Simulation summary

formula, symmetry, system, functional, remark, result, measured
Al2AsSb, #160, -, DFT-LDA, -, me* 0.09 m_0, -
In5AsSb4, #160, "tellurium replacing antimony (Te_Sb) (site 3 of 4), 25% Te substitution", DFT (PBE), -, density of states within about 0.4 eV of the Fermi energy 0.258 states/eV per atom, -
Ag2Ta2S3Te3, #38, "cadmium replacing silver (Cd_Ag), 1 of 6 replaced", PET-OMAD-S (machine-learned potential), -, substitutional energy -0.2 eV, -
δ-TiN, -, -, DFT (PBE), -, density of states within about 0.4 eV of the Fermi energy 0.393 states/eV per atom, -
NiP2O6, P-31m, -, DFT (PBEsol), not the ground state, V/N 8 A^3/atom, -
(100)-oriented CoCuAl2 surface, #31, 6.2 Å slab, DFT (PBEsol), -, surface energy γ 1.7 J/m^2, -
hexagonal diamond (C), -, "(0001) face, H-capped slab of thickness 8.3 Å", DFT (PBEsol), -, surface formation energy with respect to the bulk and H2 molecules -0.978 J/m^2, -
MoReS4, #8, -, PBE+D3(BJ), -, a-axis lattice constant 12.14 Å; cell parameter along the b axis 3.115 Å; c-axis lattice parameter 5.460 Å; crystallographic density Dx 6.680 g/cm^3; average nearest-neighbor distance ⟨dNN⟩ 2.385 Å; interaxial angle β in the conventional cell 98.75 °, -
TaNbAsP, #44, -, DFT (PBEsol), -, density of states within about 0.4 eV of the Fermi energy 0.224 states/eV per atom, -
WMo2, Fmmm, -, PET-MAD-S 1.6 (machine-learned potential), -, formation energy per atom 0.0 eV/atom, -
α-quartz GeO2, -, -, HSE06 hybrid DFT, -, calculated band-gap energy 4.9 eV, "band gap = 6.6 eV (hexagonal, quartz type)"
RbTl2Bi, #139, biaxially strained by -0.8% in the (001) plane, DFT (PBE), -, a-axis lattice constant 5.816 Å; c-axis lattice parameter 8.429 Å, -